Calculated properties

crystal  system  functional  shortest non-bonded adsorbate B to surface F distance [Å]  maximum adsorption-induced B–F bond length change [Å]
BF₃/β-Si₃N₄(0001) with 6.0 F nm⁻² and 6.0 NH nm⁻²  not dissociated, surface concentration 0.67E14 cm-2  r2SCAN+rVV10  2.37  0.014